* LuVO3 perovskite (100) surface, terminated by 2 O, with Lu beneath: r2SCAN+U site-projected magnetic moment of the outermost V atoms 1.44 μ_B